{"compound": "Al_6/F-TiN(111) (full F layer on the next N sites)", "system": "unreacted with the surface", "method": "r²SCAN+rVV10", "remark": "this method missed its lab check; rests on an intact structure that is metastable against reacting with the surface; an idealized termination", "energy of the heaped or upright form less the flat-lying form [eV]": -0.75}
{"compound": "Nb_6 cluster on the clean wurtzite ZnO(101̄0) surface", "system": "unreacted with the surface", "method": "r²SCAN+rVV10", "remark": "this method missed its lab check; a larger cell may hold a lower, longer shape; rests on an intact structure that is metastable against reacting with the surface; the flat form isn't level", "energy of the heaped or upright form less the flat-lying form [eV]": 0.02}
{"compound": "a 2-atom Re cluster on θ-TaN(0001), with a full layer of NH in the places of the next N", "system": "unreacted with the surface", "method": "r²SCAN+rVV10", "remark": "this method missed its lab check; rests on an intact structure that is metastable against reacting with the surface; the slab's magnetism may be an artefact; an idealized termination; the flat form isn't level", "energy of the heaped or upright form less the flat-lying form [eV]": -1.01}
{"compound": "a 4-atom Sn cluster on α-cristobalite SiO2(101) with 2.4 OSiMe3 and 2.4 OH per nm²", "system": "unreacted with the surface", "method": "DFT-PBEsol", "remark": "the same calculation in r2SCAN+rVV10 missed its lab check; may include a change of the surface itself", "energy of the heaped or upright form less the flat-lying form [eV]": 0.08}